Relaxed structures from a DFT study of Cr on In's site in InAl7N8 (Cm)

They can include metastable forms and reference structures, such as a clean host or a free molecule. Learned potentials proposed many of the starting structures, and made any amorphous part.

A periodic cell (Al56CrIn7N64, charge -1, atomic moments summing to 3.2 μB), relaxed in r2SCAN:
128
Lattice="-10.1702 -6.3149 -0.003 10.1702 -6.3149 0.003 0.0301 -6.3149 10.9582" pbc="T T T"
In -5.079 -9.464 0.007
N -2.965 -9.48 0.011
Al -0.018 -9.533 0.035
N 1.937 -9.462 0.027
N -8.131 -6.305 -0.003
Al -5.12 -6.313 0.035
N -3.157 -6.315 0.03
In 0.003 -6.314 0.005
N 2.116 -6.312 0.007
Al 5.071 -6.312 0.039
N 7.013 -6.311 0.027
In -5.078 -3.158 0.005
N 1.932 -3.16 0.025
N -2.965 -3.15 0.008
Al -0.027 -3.098 0.036
Al 2.506 -11.068 0.942
Al -7.675 -7.866 0.937
Al 7.68 -7.875 0.95
Al -2.5 -11.065 0.956
N -0.637 -10.982 1.02
N -0.65 -8.022 1.007
Al -2.527 -7.902 0.953
Al 2.548 -7.891 0.954
N -5.771 -7.772 1.01
N 4.427 -7.775 1.019
N -5.763 -4.851 1.011
N 4.425 -4.847 1.018
Al -2.528 -4.726 0.953
Al 2.545 -4.731 0.953
N -0.652 -4.607 1.008
N -0.636 -1.631 0.991
Al -0.008 -11.055 2.74
Al -5.102 -7.872 2.747
Al 10.157 -7.884 2.723
N -3.177 -11.07 2.765
Al 5.071 -11.068 2.751
N 1.912 -11.03 2.773
N -8.262 -7.909 2.767
N -3.179 -7.875 2.761
Al -0.007 -7.92 2.752
N 1.91 -7.91 2.765
Al 5.085 -7.872 2.757
N 6.997 -7.871 2.764
N -3.178 -4.751 2.761
Al 5.08 -4.753 2.758
Al -0.008 -4.708 2.752
N 1.909 -4.716 2.764
N -0.704 -9.478 3.526
N -5.791 -6.312 3.527
N 4.377 -6.313 3.526
N -0.702 -3.146 3.52
Al -7.581 -9.465 3.649
Al -2.591 -9.475 3.65
Al -2.485 -12.629 3.655
N -0.572 -12.629 3.684
Al 2.484 -12.628 3.651
N -5.656 -9.469 3.662
Al 2.594 -9.474 3.653
N 4.518 -9.47 3.666
Al 7.581 -9.466 3.651
Al -2.489 -6.313 3.651
N -0.568 -6.313 3.663
Al 2.486 -6.313 3.652
In -5.064 -12.629 5.476
N -2.954 -12.63 5.489
Al -0.008 -12.631 5.519
N 1.947 -12.629 5.51
N -8.036 -9.469 5.483
Al -5.092 -9.471 5.513
N -3.139 -9.47 5.506
In 0.025 -9.475 5.479
N 2.139 -9.475 5.487
Al 5.082 -9.471 5.517
N 7.034 -9.474 5.509
In -5.056 -6.315 5.478
N -2.944 -6.315 5.486
Al -0.006 -6.314 5.528
N 1.948 -6.315 5.505
In 0.02 -3.159 5.478
Al -2.521 -14.207 6.438
Al 2.565 -14.209 6.438
Al -2.522 -11.052 6.437
Al 2.568 -11.05 6.438
Al 7.663 -11.054 6.446
Al -7.608 -11.046 6.434
Al -2.509 -7.891 6.441
Al 2.564 -7.896 6.438
N -0.643 -14.096 6.498
N -0.644 -11.165 6.498
N -5.727 -10.936 6.492
N 4.448 -10.938 6.498
N -5.725 -8.006 6.495
N 4.445 -8.007 6.496
N -0.633 -7.786 6.503
N -0.631 -4.847 6.511
N -3.166 -14.227 8.246
Al 0.005 -14.194 8.241
N 1.924 -14.19 8.246
N -8.236 -11.061 8.233
Al 0.006 -11.069 8.241
N 1.925 -11.07 8.244
Al -5.086 -11.036 8.239
N -3.167 -11.035 8.244
Al 5.102 -11.034 8.242
N 7.015 -11.039 8.25
Al -5.072 -7.911 8.238
N -3.16 -7.911 8.244
N 1.933 -7.884 8.237
Al 5.085 -7.908 8.243
Al 10.185 -11.092 8.291
Al 0.013 -7.869 8.271
N -0.695 -12.631 9.006
N -5.775 -9.47 9.005
N 4.397 -9.475 9.008
N -0.674 -6.334 9.025
Al -2.472 -15.79 9.137
N -0.561 -15.778 9.14
Al 2.504 -15.789 9.137
N -5.656 -12.63 9.145
Al -2.584 -12.63 9.135
Al 2.609 -12.629 9.136
N 4.529 -12.629 9.145
Al 7.627 -12.636 9.146
Al -2.474 -9.472 9.135
N -0.56 -9.484 9.138
Al 2.504 -9.471 9.137
Al -7.601 -12.627 9.151
Cr 0.053 -18.885 10.903

A periodic cell (Al56CrIn7N64, atomic moments summing to 2.6 μB), relaxed in r2SCAN:
128
Lattice="-10.1702 -6.3149 -0.003 10.1702 -6.3149 0.003 0.0301 -6.3149 10.9582" pbc="T T T"
In -5.08 -9.462 0.007
N -2.956 -9.484 0.014
Al -0.02 -9.508 0.029
N 1.924 -9.472 0.025
N -8.245 -6.313 0.003
Al -5.114 -6.314 0.032
N -3.158 -6.315 0.031
In 0.002 -6.314 0.006
N 2.113 -6.314 0.008
Al 5.062 -6.314 0.034
N 7.018 -6.314 0.021
In -5.081 -3.167 0.007
N 1.924 -3.157 0.024
N -2.957 -3.145 0.014
Al -0.02 -3.118 0.025
Al 2.488 -11.07 0.949
Al -7.683 -7.872 0.944
Al -2.514 -11.071 0.95
N -0.608 -11.053 0.978
N -0.655 -8.03 1.009
Al -2.532 -7.901 0.954
Al 2.547 -7.894 0.953
Al 7.655 -7.871 0.951
N -5.786 -7.766 1.002
N 4.428 -7.78 1.013
N -5.786 -4.863 1.002
N 4.427 -4.848 1.014
Al -2.532 -4.728 0.954
Al 2.547 -4.734 0.953
N -0.655 -4.597 1.007
N -0.609 -1.57 0.969
Al -0.005 -14.194 2.741
Al -0.004 -11.061 2.745
Al 5.06 -11.072 2.748
Al -5.11 -7.872 2.745
Al -0.005 -4.709 2.75
N -3.169 -11.073 2.755
N 1.906 -11.033 2.772
N -8.266 -7.91 2.766
N -3.188 -7.877 2.755
Al -0.005 -7.919 2.752
N 1.909 -7.911 2.763
Al 5.082 -7.875 2.754
N 7.002 -7.87 2.757
N -3.188 -4.753 2.754
Al 5.081 -4.754 2.754
N 1.909 -4.718 2.762
N -0.709 -9.485 3.506
N -5.798 -6.315 3.525
N 4.382 -6.315 3.522
N -0.71 -3.142 3.502
Al -7.579 -9.47 3.649
Al -2.599 -9.474 3.645
Al 7.571 -9.47 3.647
Al -2.498 -6.315 3.646
Al 2.491 -6.314 3.65
Al -2.489 -12.629 3.659
N -0.574 -12.629 3.681
Al 2.484 -12.63 3.657
N -5.656 -9.472 3.659
Al 2.592 -9.474 3.653
N 4.515 -9.472 3.662
N -0.574 -6.314 3.654
N -2.956 -12.63 5.488
Al -0.009 -12.63 5.524
N 1.944 -12.63 5.511
N -8.041 -9.47 5.48
Al -5.093 -9.473 5.513
N -3.139 -9.471 5.501
In 0.017 -9.477 5.47
N 2.131 -9.475 5.484
Al 5.078 -9.472 5.516
N 7.032 -9.474 5.503
In -5.062 -6.316 5.477
N -2.949 -6.315 5.48
Al -0.007 -6.315 5.513
N 1.946 -6.315 5.502
In 5.103 -6.315 5.48
In 0.016 -3.154 5.467
Al -2.527 -14.208 6.437
Al 2.564 -14.211 6.438
Al -2.527 -11.052 6.437
Al 7.653 -11.054 6.435
Al -7.61 -11.047 6.429
Al 2.565 -11.049 6.437
Al -2.516 -7.891 6.433
Al 2.562 -7.897 6.433
N -0.647 -14.098 6.499
N -0.648 -11.163 6.499
N -5.731 -10.937 6.494
N 4.447 -10.937 6.497
N -5.725 -8.008 6.495
N 4.44 -8.007 6.496
N -0.638 -7.781 6.497
N -0.639 -4.85 6.497
N -3.17 -14.225 8.249
Al 0.008 -14.193 8.24
N 1.924 -14.191 8.245
N -8.245 -11.063 8.235
Al 0.008 -11.069 8.24
N 1.924 -11.07 8.245
Al -5.092 -11.036 8.24
N -3.17 -11.036 8.249
Al 5.102 -11.036 8.24
N 7.023 -11.041 8.247
Al -5.07 -7.91 8.237
N -3.149 -7.906 8.244
Al 0.016 -7.874 8.247
N 1.927 -7.884 8.237
Al 5.079 -7.909 8.243
Al 0.015 -4.76 8.247
N -0.694 -12.631 9.008
N -5.773 -9.469 9.007
N 4.398 -9.477 9.01
Al -2.476 -15.789 9.135
N -0.558 -15.79 9.142
Al 2.506 -15.786 9.133
Al -7.618 -12.631 9.146
Al -2.582 -12.631 9.135
Al 2.608 -12.63 9.134
N 4.531 -12.63 9.143
Al 7.62 -12.631 9.141
Al -2.476 -9.472 9.134
N -0.559 -9.472 9.139
Al 2.507 -9.475 9.133
N -0.642 -6.32 9.069
N -5.679 -12.63 9.156
Cr 10.147 -12.625 10.936

A periodic cell (Al56CrIn7N64, charge +2, atomic moments summing to 0.9 μB), relaxed in r2SCAN:
128
Lattice="-10.1702 -6.3149 -0.003 10.1702 -6.3149 0.003 0.0301 -6.3149 10.9582" pbc="T T T"
In -5.082 -9.46 0
N -2.948 -9.492 0.011
N 1.918 -9.473 0.014
N -8.37 -6.313 0.005
Al -5.113 -6.316 0.026
N -3.165 -6.314 0.02
Al 5.022 -6.315 0.03
N 6.979 -6.314 0.026
Cr 10.143 -6.313 0.013
In -5.083 -3.17 -0.002
N 1.921 -3.157 0.015
N -2.949 -3.137 0.011
Al -2.581 -11.082 0.935
N -0.564 -11.139 0.875
Al -2.533 -7.899 0.95
Al 7.586 -7.862 0.94
Al -2.533 -4.73 0.949
N -0.58 -1.49 0.867
Al 2.493 -11.022 0.968
N -0.653 -8.039 1
Al -7.68 -7.919 0.967
Al 2.543 -7.887 0.955
N -5.808 -7.762 0.99
N 4.421 -7.789 1.01
N -5.808 -4.868 0.989
N 4.422 -4.841 1.011
Al 2.544 -4.743 0.955
N -0.652 -4.591 1
N -3.162 -11.072 2.74
Al -5.113 -7.87 2.741
N -3.192 -7.878 2.743
Al -0.004 -7.914 2.746
N 7.005 -7.872 2.745
Al -5.114 -4.76 2.74
N -3.193 -4.753 2.742
Al -0.003 -4.716 2.746
Al -0.002 -14.194 2.769
Al 0 -11.066 2.773
N 1.891 -11.034 2.761
N -8.281 -7.912 2.758
N 1.906 -7.911 2.758
Al 5.072 -7.875 2.751
Al 5.073 -4.756 2.751
N 1.906 -4.72 2.758
N -0.715 -9.494 3.48
N -5.807 -6.315 3.512
N 4.378 -6.315 3.517
N -0.716 -3.136 3.478
N -5.66 -9.472 3.649
Al -2.609 -9.469 3.64
Al 7.559 -9.475 3.641
Al -2.509 -6.315 3.643
Al -2.506 -12.63 3.657
N -0.586 -12.631 3.656
Al 2.486 -12.63 3.659
Al -7.582 -9.482 3.653
Al 2.588 -9.463 3.657
N 4.51 -9.474 3.653
N -0.582 -6.315 3.656
Al 2.487 -6.315 3.651
N -2.962 -12.63 5.48
Al -0.014 -12.629 5.518
N 1.935 -12.63 5.499
N -8.054 -9.472 5.477
Al -5.093 -9.467 5.506
N -3.135 -9.469 5.498
In 0.003 -9.463 5.464
N 2.118 -9.473 5.48
Al 5.077 -9.478 5.509
N 7.035 -9.475 5.5
In -5.067 -6.315 5.465
N -2.953 -6.315 5.477
Al -0.006 -6.315 5.516
N 1.941 -6.315 5.503
In 5.096 -6.315 5.476
In 0.002 -3.169 5.464
Al -2.53 -14.205 6.431
Al 2.561 -14.209 6.428
Al -2.53 -11.054 6.431
Al 2.561 -11.051 6.429
Al 7.644 -11.058 6.434
Al -7.61 -11.047 6.418
Al -2.525 -7.886 6.432
Al 2.562 -7.898 6.421
N -0.65 -14.102 6.482
N -0.65 -11.157 6.483
N -5.734 -10.933 6.486
N 4.443 -10.939 6.49
N -5.728 -8.006 6.487
N 4.437 -8.011 6.489
N -0.641 -7.764 6.529
N -0.643 -4.867 6.53
N -3.179 -14.225 8.244
Al 0.007 -14.184 8.22
N 1.92 -14.192 8.236
Al 5.094 -14.221 8.23
N -8.251 -11.062 8.238
Al 0.007 -11.075 8.22
N 1.92 -11.068 8.237
Al -5.097 -11.034 8.231
N -3.179 -11.035 8.244
Al 5.093 -11.039 8.23
N 1.924 -7.882 8.243
Al 5.074 -7.911 8.235
Al 0.03 -17.35 8.255
N 7.026 -11.046 8.252
N -3.142 -7.897 8.25
Al 0.034 -7.911 8.253
N -0.694 -12.63 8.997
N -5.77 -9.466 9
N 4.402 -9.479 9.005
Al -2.484 -15.782 9.123
N -0.564 -15.783 9.133
Al 2.517 -15.775 9.12
Al -7.613 -12.627 9.097
Al -2.581 -12.63 9.122
Al 2.606 -12.63 9.121
N 4.528 -12.63 9.138
Al -2.483 -9.477 9.124
N -0.563 -9.476 9.134
Al 2.518 -9.485 9.121
N -5.699 -12.629 9.161
Al 7.551 -12.628 9.165
N -0.614 -6.323 9.257
Al 0.025 -15.781 10.94
Al 0.028 -9.478 10.942
In 0.03 -12.63 10.953
N 2.144 -12.63 10.957

A periodic cell (Al28CrIn3N32, charge +3), relaxed in HSE06 with forces of up to 0.12 eV/Å left:
64
Lattice="-5.0701 6.3149 5.4776 5.0701 6.3149 -5.4776 -5.1002 6.3149 -5.4806" pbc="T T T"
Al 0.002 11.081 -8.16
N -0.713 9.515 -7.469
Al -2.602 9.495 -7.325
Al -2.529 12.63 -7.299
N -0.601 12.629 -7.278
Al -2.602 15.765 -7.325
Cr -5.088 6.319 -5.463
N -3.348 6.313 -5.471
Al -0.076 6.315 -5.46
N 1.864 6.314 -5.452
N 2.12 9.444 -5.46
N -3.159 9.487 -5.463
In -0.015 9.484 -5.483
In -5.094 12.629 -5.474
N -2.985 12.63 -5.473
N -3.16 15.772 -5.464
N -5.638 7.741 -4.632
N -5.635 17.523 -4.635
N -0.734 7.778 -4.502
Al 2.472 7.857 -4.549
Al -2.592 7.959 -4.496
N -5.735 10.895 -4.471
Al -2.541 11.077 -4.512
Al -2.539 14.183 -4.511
N -5.735 14.364 -4.471
N -0.654 11.175 -4.409
N 1.914 4.762 -2.751
N -3.188 4.717 -2.71
Al -0.03 4.773 -2.749
Al -5.069 7.863 -2.681
N -3.189 7.912 -2.71
Al -0.031 7.857 -2.75
N 1.913 7.868 -2.75
Al -5.102 11.021 -2.722
Al 0.029 11.005 -2.699
N -3.163 11.055 -2.693
Al -5.102 14.239 -2.722
N -3.163 14.204 -2.694
N -0.704 6.315 -1.954
N -5.784 9.43 -1.991
Al -7.621 12.63 -1.903
Al -2.5 3.149 -1.819
N -0.579 3.171 -1.824
Al -2.584 6.315 -1.816
Al -2.501 9.48 -1.818
N -0.58 9.458 -1.824
N -5.72 12.63 -1.815
Al -2.673 12.629 -1.783
N -0.58 12.629 -1.617
Al 0.027 3.188 -0.03
N -3.132 6.315 0.034
Al 0.027 9.443 -0.029
In -5.086 9.459 -0.006
N -2.95 9.501 0.018
Al -5.082 6.315 0.069
Al -2.518 4.722 0.947
Al -2.518 7.907 0.947
Al -2.595 11.087 0.929
Al -7.66 10.984 0.982
N -5.802 11.166 0.975
N -5.723 7.768 1.069
N -3.16 4.741 2.767
Al -5.04 7.938 2.779
N -3.159 7.889 2.767

A periodic cell (Al28CrIn3N32, charge +2, net moment 1 μB), relaxed in HSE06 with forces of up to 0.13 eV/Å left:
64
Lattice="-5.0701 6.3149 5.4776 5.0701 6.3149 -5.4776 -5.1002 6.3149 -5.4806" pbc="T T T"
Cr -0.035 12.63 -10.944
Al -0.012 11.081 -8.196
N -0.715 9.513 -7.475
Al -2.606 9.492 -7.328
Al -2.522 12.631 -7.306
N -0.595 12.631 -7.282
Al -2.605 15.768 -7.328
N -3.3 6.316 -5.474
Al -0.072 6.315 -5.464
N 1.869 6.316 -5.457
N 2.117 9.444 -5.465
N -3.157 9.486 -5.469
In -0.016 9.486 -5.488
In -5.092 12.631 -5.481
N -2.982 12.63 -5.478
N -3.156 15.775 -5.47
N -5.651 7.792 -4.628
N -5.648 17.469 -4.627
N -0.732 7.781 -4.506
Al -2.604 7.925 -4.515
Al 2.504 7.857 -4.549
N -5.739 10.899 -4.482
Al -2.542 11.068 -4.518
Al -2.543 14.193 -4.518
N -5.739 14.363 -4.482
N -0.656 11.177 -4.417
Al -0.032 4.767 -2.759
Al -0.03 7.864 -2.758
N 1.91 7.868 -2.75
N -3.192 4.716 -2.712
N 1.909 4.764 -2.75
Al -5.082 7.866 -2.718
N -3.191 7.915 -2.713
Al -5.103 11.026 -2.731
Al 0.018 11.04 -2.692
N -3.169 11.055 -2.701
Al -5.104 14.236 -2.731
N -3.17 14.207 -2.702
N -0.707 6.316 -1.965
N -5.784 9.434 -1.998
Al -7.635 12.631 -1.863
Al -2.5 3.151 -1.827
N -0.577 3.171 -1.833
Al -2.592 6.315 -1.825
Al -2.5 9.48 -1.828
N -0.577 9.461 -1.833
N -5.717 12.63 -1.823
Al -2.63 12.631 -1.791
N -0.627 12.632 -1.674
Al 0.018 3.161 -0.022
N -3.131 6.315 0.029
In -5.085 9.461 -0.012
N -2.951 9.503 0.011
Al 0.019 9.47 -0.021
Al -5.085 6.317 0.062
Al -2.523 4.721 0.947
Al -2.523 7.91 0.947
Al -2.567 11.089 0.929
Al -7.676 11.021 0.963
N -5.804 11.165 0.97
N -5.726 7.771 1.06
N -3.16 4.744 2.763
Al -5.053 7.907 2.787
N -3.161 7.888 2.762

A periodic cell (Al28CrIn3N32, charge +1, net moment 2 μB), relaxed in HSE06 with forces of up to 0.11 eV/Å left:
64
Lattice="-5.0701 6.3149 5.4776 5.0701 6.3149 -5.4776 -5.1002 6.3149 -5.4806" pbc="T T T"
Al -0.016 11.07 -8.212
N -0.717 9.506 -7.46
Al -2.61 9.488 -7.319
Al -2.516 12.63 -7.305
N -0.589 12.63 -7.278
Al -2.61 15.772 -7.319
N -3.229 6.314 -5.471
Al -0.058 6.315 -5.453
N 1.887 6.314 -5.455
Cr 5.056 6.314 -5.469
Al -5.095 9.456 -5.474
N -3.158 9.485 -5.46
In -0.012 9.479 -5.483
N 2.113 9.452 -5.464
In -5.091 12.63 -5.477
N -2.979 12.63 -5.473
Al -5.095 15.803 -5.474
N -3.158 15.775 -5.461
Al -0.02 12.63 -5.417
N -5.679 7.832 -4.576
N -5.679 17.427 -4.576
N -0.718 7.781 -4.492
Al -2.601 7.898 -4.528
Al 2.535 7.865 -4.543
N -5.739 10.907 -4.474
Al -2.543 11.062 -4.515
Al -2.543 14.198 -4.515
N -5.739 14.352 -4.473
N -0.657 11.17 -4.424
N -3.185 4.718 -2.71
Al -0.027 4.762 -2.746
N 1.909 4.761 -2.739
Al -5.087 7.874 -2.735
N -3.185 7.911 -2.71
Al -0.026 7.868 -2.746
N 1.909 7.869 -2.74
Al -5.105 11.027 -2.721
N -3.173 11.049 -2.699
Al 0.004 11.056 -2.684
Al -5.105 14.232 -2.721
N -3.173 14.21 -2.699
N -0.706 6.315 -1.957
N -5.787 9.439 -1.983
Al -2.499 3.156 -1.825
N -0.576 3.168 -1.822
Al -2.594 6.315 -1.821
Al -2.499 9.473 -1.824
N -0.576 9.462 -1.822
Al -7.635 12.63 -1.831
N -5.708 12.629 -1.816
Al -2.601 12.63 -1.795
N -0.633 12.63 -1.741
N -3.134 6.315 0.036
In -5.082 9.465 -0.005
N -2.957 9.493 0.014
Al -2.534 11.079 0.936
Al -2.524 4.722 0.956
Al -2.524 7.908 0.956
Al -7.671 11.046 0.95
N -5.787 11.164 0.985
N -5.727 7.775 1.053
N -3.163 4.745 2.767
Al -5.066 7.888 2.794
N -3.164 7.886 2.767

A periodic cell (Al28CrIn3N32, net moment 3 μB), relaxed in HSE06:
64
Lattice="-5.0701 6.3149 5.4776 5.0701 6.3149 -5.4776 -5.1002 6.3149 -5.4806" pbc="T T T"
Al -0.024 11.061 -8.211
N -0.724 9.489 -7.445
Al -2.617 9.48 -7.311
Al -2.517 12.63 -7.303
N -0.596 12.63 -7.277
Al -2.617 15.78 -7.311
N -3.161 6.315 -5.475
N 1.92 6.315 -5.457
Al -5.11 9.44 -5.452
N -3.164 9.475 -5.456
In -0.003 9.466 -5.483
N 2.116 9.456 -5.464
In -5.09 12.63 -5.478
N -2.982 12.63 -5.47
Al -5.11 15.819 -5.452
N -3.164 15.784 -5.456
Al -0.038 6.315 -5.447
Al -0.029 12.63 -5.429
N -0.703 7.777 -4.482
N -5.695 7.885 -4.508
Al -2.599 7.876 -4.532
Al 2.564 7.875 -4.529
N -5.743 10.92 -4.473
Al -2.544 11.052 -4.522
N -0.66 11.155 -4.457
Al -2.544 14.207 -4.522
N -5.743 14.34 -4.473
N -5.695 17.374 -4.508
N -3.183 4.718 -2.705
Al -0.026 4.756 -2.736
N 1.903 4.758 -2.728
Al -5.094 7.884 -2.733
N -3.183 7.912 -2.705
Al -0.026 7.873 -2.736
N 1.903 7.872 -2.728
Al -5.107 11.03 -2.721
N -3.179 11.042 -2.708
Al -0.008 11.073 -2.707
Al -5.107 14.229 -2.721
N -3.179 14.218 -2.708
N -0.71 6.315 -1.953
N -5.794 9.456 -1.968
N -0.662 12.629 -1.885
Al -2.498 3.156 -1.825
N -0.577 3.159 -1.82
Al -2.6 6.315 -1.822
Al -2.498 9.474 -1.825
N -0.577 9.47 -1.82
Al -7.635 12.63 -1.815
N -5.698 12.63 -1.812
Al -2.577 12.63 -1.822
N -3.141 6.315 0.034
In -5.073 9.479 -0.005
N -2.954 9.488 0.014
Cr -0.03 12.63 -0.012
Al -7.669 11.068 0.946
Al -2.506 11.07 0.948
Al -2.526 4.726 0.957
N -5.73 7.789 1.02
Al -2.526 7.903 0.957
N -5.773 11.168 0.996
N -3.165 4.745 2.761
Al -5.078 7.871 2.77
N -3.165 7.884 2.761

A periodic cell (Al28CrIn3N32, charge -1, net moment 4 μB), relaxed in HSE06 with forces of up to 0.11 eV/Å left:
64
Lattice="-5.0701 6.3149 5.4776 5.0701 6.3149 -5.4776 -5.1002 6.3149 -5.4806" pbc="T T T"
Al -0.042 11.051 -8.235
N -0.728 9.477 -7.436
Al -2.62 9.476 -7.31
Al -2.516 12.628 -7.303
N -0.598 12.628 -7.277
Al -2.619 15.783 -7.306
N -3.046 6.325 -5.481
N 1.915 6.316 -5.453
N -3.16 9.482 -5.454
In 0 9.468 -5.485
N 2.11 9.465 -5.47
In -5.084 12.629 -5.486
N -2.976 12.631 -5.467
N -3.165 15.782 -5.454
Al -0.043 6.317 -5.444
Al -5.117 9.427 -5.442
Al -0.034 12.629 -5.428
Al -5.125 15.833 -5.442
N -0.684 7.786 -4.472
Al -2.583 7.875 -4.541
Al 2.574 7.884 -4.525
N -5.728 7.971 -4.467
N -5.742 10.935 -4.478
Al -2.538 11.05 -4.52
N -0.656 11.151 -4.459
Al -2.54 14.211 -4.519
N -5.743 14.322 -4.478
N -5.739 17.291 -4.484
N -3.189 4.718 -2.71
Al -0.026 4.753 -2.732
N 1.897 4.757 -2.72
Al -5.106 7.893 -2.742
N -3.186 7.911 -2.71
Al -0.024 7.875 -2.73
N 1.898 7.871 -2.717
Al -5.109 11.028 -2.726
N -3.189 11.032 -2.713
Al -0.018 11.078 -2.691
Al -5.108 14.228 -2.727
N -3.186 14.221 -2.712
N -0.717 6.314 -1.956
N -5.798 9.466 -1.952
N -0.703 12.614 -1.938
Al -2.503 3.157 -1.828
N -0.584 3.163 -1.82
Al -2.61 6.314 -1.828
Al -2.503 9.469 -1.827
N -0.584 9.461 -1.82
Al -7.62 12.633 -1.809
N -5.68 12.629 -1.821
Al -2.577 12.624 -1.822
N -3.146 6.313 0.031
In -5.075 9.477 0.002
N -2.967 9.477 0.006
Al -7.664 11.078 0.936
Al -2.492 11.06 0.946
Al -2.523 4.727 0.957
N -5.728 7.79 1.023
Al -2.525 7.901 0.954
N -5.762 11.163 1.005
N -3.165 4.746 2.759
Al -5.088 7.852 2.794
N -3.166 7.882 2.756
Cr -5.041 6.357 5.439

A periodic cell (Al28CrIn3N32, charge -2, net moment 5 μB), relaxed in HSE06 with forces of up to 0.19 eV/Å left:
64
Lattice="-5.0701 6.3149 5.4776 5.0701 6.3149 -5.4776 -5.1002 6.3149 -5.4806" pbc="T T T"
Al -0.044 11.063 -8.25
N -0.726 9.485 -7.434
Al -2.615 9.479 -7.31
Al -2.509 12.63 -7.301
N -0.593 12.63 -7.264
Al -2.614 15.78 -7.311
N -2.881 6.315 -5.468
N -3.149 9.485 -5.452
In -0.002 9.475 -5.482
N 2.102 9.462 -5.477
In -5.084 12.63 -5.482
N -2.974 12.63 -5.463
N -3.148 15.775 -5.452
Al -0.115 6.315 -5.444
N 1.832 6.315 -5.45
Al -5.115 9.39 -5.443
Al -0.03 12.63 -5.415
Al -5.114 15.869 -5.442
N -0.676 7.809 -4.453
Al -2.577 7.87 -4.537
Al 2.569 7.858 -4.545
N -5.769 7.973 -4.471
N -5.74 10.928 -4.492
Al -2.536 11.052 -4.507
Al -2.536 14.207 -4.507
N -5.741 14.331 -4.492
N -5.769 17.286 -4.471
N -0.653 11.152 -4.45
Al -5.113 7.882 -2.773
N -3.188 4.717 -2.705
Al -0.021 4.747 -2.721
N 1.895 4.764 -2.712
N -3.187 7.913 -2.705
Al -0.02 7.882 -2.721
N 1.895 7.867 -2.712
Al -5.115 11.021 -2.737
N -3.204 11.027 -2.712
Al -0.025 11.109 -2.654
Al -5.115 14.238 -2.736
N -3.205 14.232 -2.712
N -0.715 6.314 -1.953
N -5.795 9.459 -1.956
N -0.787 12.63 -1.971
N -5.676 12.629 -1.855
Al -2.503 3.156 -1.828
N -0.586 3.165 -1.817
Al -2.61 6.315 -1.834
Al -2.502 9.474 -1.829
N -0.585 9.464 -1.817
Al -7.624 12.63 -1.804
Al -2.61 12.63 -1.799
Cr -10.037 12.629 -0.086
N -3.14 6.314 0.029
In -5.07 9.47 -0.004
N -2.967 9.482 0
Al -7.648 11.075 0.941
Al -2.502 11.087 0.932
Al -2.521 4.718 0.95
N -5.724 7.793 1.028
Al -2.521 7.912 0.95
N -5.746 11.135 1.024
N -3.16 4.741 2.749
N -3.161 7.889 2.749
Al -5.095 7.836 2.824

A periodic cell (Al28CrIn3N32, charge -3, net moment 2 μB), relaxed in HSE06 with forces of up to 0.14 eV/Å left:
64
Lattice="-5.0701 6.3149 5.4776 5.0701 6.3149 -5.4776 -5.1002 6.3149 -5.4806" pbc="T T T"
Al -0.047 11.06 -8.232
N -0.724 9.497 -7.405
Al -2.609 9.474 -7.309
Al -2.5 12.621 -7.293
Al -2.596 15.765 -7.328
N -0.584 12.627 -7.246
Al -0.143 6.317 -5.452
Al -5.098 9.371 -5.458
N 2.117 9.433 -5.498
N -2.96 12.626 -5.457
In -5.07 12.656 -5.479
N -3.114 15.765 -5.457
Al -5.083 15.964 -5.496
N -2.917 6.329 -5.364
N 1.812 6.313 -5.434
N -3.136 9.49 -5.445
In 0.009 9.505 -5.44
Al -0.016 12.626 -5.386
Al 2.597 7.842 -4.553
N -0.675 7.812 -4.458
N -5.72 7.912 -4.502
Al -2.569 7.894 -4.506
N -5.709 10.919 -4.527
Al -2.516 11.059 -4.481
Al -2.528 14.202 -4.499
N -5.723 14.379 -4.519
N -5.754 17.346 -4.459
N -0.628 11.174 -4.379
Al -5.107 7.87 -2.776
N -3.192 4.711 -2.695
Al -0.013 4.749 -2.724
N 1.902 4.762 -2.705
N 1.91 7.845 -2.716
N -3.192 7.912 -2.69
Al -0.014 7.879 -2.73
Al -5.165 11.023 -2.742
N -3.251 11.019 -2.716
Al -5.168 14.242 -2.74
N -3.26 14.247 -2.731
Al 0.054 11.153 -2.498
N -0.707 6.311 -1.954
N -5.781 9.435 -1.956
N -0.946 12.679 -1.956
Al -2.505 3.137 -1.841
N -0.586 3.178 -1.822
Al -2.602 6.314 -1.834
N -0.609 9.428 -1.836
Al -2.508 9.482 -1.832
Al -7.81 12.584 -1.767
N -5.721 12.628 -1.845
Al -2.734 12.639 -1.804
N -3.121 6.316 0.025
In -5.07 9.461 0.005
N -2.966 9.504 -0.004
Al -2.483 4.694 0.91
Al -2.497 7.933 0.937
Al -2.492 11.095 0.938
Al -7.649 11.06 0.955
N -5.749 11.134 1.024
N -5.71 7.787 1.055
N -3.073 4.66 2.663
N -3.131 7.922 2.711
Al -5.073 7.82 2.868
Cr -4.89 6.265 5.124
